Computed values

[r²SCAN] FeCo4Ga [P3m1] (remark: 70% if the elements aren't told apart): share of the equilibrium shape on its main form of face = 38 %
[r2SCAN+rVV10] Sc3GeSe2 [Immm] (remark: 85% if the elements aren't told apart): share of the equilibrium shape on its main form of face = 51 %
[LDA] Ti5VC6 [C2/m] (remark: 100% if the elements aren't told apart): share of the equilibrium shape on its main form of face = 67 %
[r2SCAN+rVV10] Y4As3Se [I4/mmm] (remark: 100% if the elements aren't told apart): share of the equilibrium shape on its main form of face = 67 %
[r²SCAN] Sr2La2CoFeO8 [Amm2]: share of the equilibrium shape on its main form of face = 33 %
[r²SCAN] YZr4N5 [I4/m] (remark: 100% if the elements aren't told apart): share of the equilibrium shape on its main form of face = 66 %
[r²SCAN] Fe3CoGa [R-3m] (remark: 52% if the elements aren't told apart): share of the equilibrium shape on its main form of face = 29 %
[r²SCAN] CaHf4N5 [I4/m] (remark: 95% if the elements aren't told apart): share of the equilibrium shape on its main form of face = 59 %
[r²SCAN] MgHf5N6 [C2/m] (remark: 96% if the elements aren't told apart): share of the equilibrium shape on its main form of face = 66 %
[GGA-PBEsol] Sc4TiN5 [Immm] (remark: 100% if the elements aren't told apart): share of the equilibrium shape on its main form of face = 66 %
[r2SCAN+rVV10] Ca2MgZn3 [R-3m] (remark: 32% if the elements aren't told apart): share of the equilibrium shape on its main form of face = 21 %
[r2SCAN+U] CuNbO3 [C2/m], face: (0 0 1): share of the equilibrium shape on its main form of face = 46 %, flatness of the equilibrium shape = 1.056, sphericity of the equilibrium shape = 0.89, formation energy of a 5 nm particle = -2.172 eV per atom, share of the equilibrium shape on {001} = 6 %
[r2SCAN+rVV10] Th4SiS3 [I4/mmm] (remark: 86% if the elements aren't told apart): share of the equilibrium shape on its main form of face = 59 %
[r2SCAN+rVV10] Y5InSe4 [I4/m] (remark: 90% if the elements aren't told apart): share of the equilibrium shape on its main form of face = 57 %
[r2SCAN+rVV10] Sr2Au3Hg [Cm] (remark: 44% if the elements aren't told apart): share of the equilibrium shape on its main form of face = 24 %